Simulation summary

(001) surface of monoclinic ZrO2, hydroxylated with 7.5 bridging OH per nm², reaction O-Ti(NMe2)3* + H2O → O-Ti(NMe2)2(OH)* + HNMe2 (co-reactant's ligand exchange; following O-H* + Ti(NMe2)4 → O-Ti(NMe2)3* + HNMe2; the grafted Ti is bonded to two O and one OH of the surface), 1.07 nm² cell by HSE06-D3(BJ)//r²SCAN+rVV10 (remark: r2SCAN+rVV10 missed its lab check on barriers; a higher saddle may lie on the way; a lower path may exist; the barrier may be largely the molecule's release from another site) → energy barrier relative to the adsorbed reactants 1.85 eV, transition-state energy relative to the separated reactants 1.06 eV, reverse barrier height measured from the adsorbed product state 2.61 eV